{"formula": "MgRh2Ga", "sg": "P4/mmm", "case": "neutral Ga vacancy, Ga-rich", "xc": "r2SCAN", "defect formation enthalpy ΔHf [eV]": 3.80}
{"formula": "NaBiTeS", "sg": "F-43m, no. 216", "case": "neutral point defect V_Te, Te-rich", "xc": "r2SCAN+rVV10", "defect formation enthalpy ΔHf [eV]": 1.99}
{"formula": "InAs₂O₆", "sg": "P2₁/c, no. 14", "case": "neutral point defect V_O, O-rich", "xc": "HSE06", "defect formation enthalpy ΔHf [eV]": 2.34}
{"formula": "Ba₅PtSe₄", "sg": "I4/m, no. 87", "case": "neutral point defect V_Se, Se-rich", "xc": "r2SCAN+rVV10", "defect formation enthalpy ΔHf [eV]": 4.99}
{"formula": "Y₄AlSe₃", "sg": "Pm-3m, no. 221", "case": "neutral point defect V_Se, Se-rich", "xc": "r2SCAN", "defect formation enthalpy ΔHf [eV]": 4.74}
{"formula": "low-pressure magnesium boron nitride", "case": "neutral point defect V_B, B-rich", "xc": "r2SCAN", "defect formation enthalpy ΔHf [eV]": 5.91}
{"formula": "LiEuN", "sg": "P4₂/mmc, no. 131", "case": "neutral point defect V_N, N-rich", "xc": "r2SCAN", "defect formation enthalpy ΔHf [eV]": 2.69}
{"formula": "Rb₂Pd₃Se₄", "sg": "Fmmm, no. 69", "case": "neutral point defect V_Se, Se-rich", "xc": "r2SCAN", "defect formation enthalpy ΔHf [eV]": 2.22}
{"formula": "Ba₂HfTiO₆", "sg": "Fm-3m, no. 225", "case": "neutral point defect V_O, O-rich", "xc": "r2SCAN", "defect formation enthalpy ΔHf [eV]": 6.28}
{"formula": "Mg₂Cd₁₅Al₂Si₆O₃₂", "sg": "P-1, no. 2", "case": "neutral point defect V_Cd, Cd-rich", "xc": "r2SCAN", "defect formation enthalpy ΔHf [eV]": 3.23}
{"formula": "K3Sr5Ge4Ta4O24", "sg": "P-43m", "case": "neutral O vacancy, O-rich", "xc": "r2SCAN", "defect formation enthalpy ΔHf [eV]": 4.56}
{"formula": "YZn₃AlTi₃O₁₂", "sg": "R-3, no. 148", "case": "neutral point defect V_O, O-rich", "xc": "r2SCAN", "defect formation enthalpy ΔHf [eV]": 5.48}
{"formula": "CeAl₂N₃", "sg": "Cmc2₁, no. 36", "case": "neutral point defect V_N, N-rich", "xc": "r2SCAN", "defect formation enthalpy ΔHf [eV]": 4.36}
{"formula": "layered Li₂MnO₃", "case": "neutral point defect V_O, O-rich", "xc": "r2SCAN+rVV10", "defect formation enthalpy ΔHf [eV]": 3.77}
{"formula": "CsScTe₂", "sg": "I4/mcm, no. 140", "case": "neutral point defect V_Sc, Sc-rich", "xc": "r2SCAN", "defect formation enthalpy ΔHf [eV]": 5.01}
{"formula": "NaLi2Tl3Cu2In2S10", "sg": "C2", "case": "neutral Cu vacancy, Cu-rich", "xc": "r2SCAN", "defect formation enthalpy ΔHf [eV]": 1.40}
{"formula": "Zr₁₂Co₁₅Al₃₂", "sg": "R-3m, no. 166", "case": "neutral point defect V_Co, Co-rich", "xc": "r2SCAN", "defect formation enthalpy ΔHf [eV]": 0.26}
{"formula": "beryllium aluminate (BeAl₂O₄)", "sg": "Fd-3m, no. 227", "case": "neutral point defect V_O, O-rich", "xc": "PBEsol", "defect formation enthalpy ΔHf [eV]": 6.92}
{"formula": "Pa₂CuAu₃", "sg": "P6/mmm, no. 191", "case": "neutral point defect V_Cu, Cu-rich", "xc": "r2SCAN", "defect formation enthalpy ΔHf [eV]": 1.14}
{"formula": "Sr₂ScRhO₆", "sg": "P2₁/c, no. 14", "case": "neutral point defect V_O, O-rich", "xc": "r2SCAN", "defect formation enthalpy ΔHf [eV]": 2.48}
{"formula": "nickel aluminate (NiAl₂O₄)", "sg": "Imma, no. 74", "case": "neutral point defect V_O, O-rich", "xc": "r2SCAN+U", "defect formation enthalpy ΔHf [eV]": 6.22}
{"formula": "BaCoN", "sg": "P4/mmm, no. 123", "case": "neutral point defect V_N, N-rich", "xc": "r2SCAN", "defect formation enthalpy ΔHf [eV]": 3.72}
{"formula": "La12BiMg3Al5Se27", "sg": "P3", "case": "neutral Se vacancy, Se-rich", "xc": "r2SCAN", "defect formation enthalpy ΔHf [eV]": 3.44}
{"formula": "rhombohedral ferric sulfate", "case": "neutral point defect V_O, O-rich", "xc": "r2SCAN+rVV10", "defect formation enthalpy ΔHf [eV]": 2.81}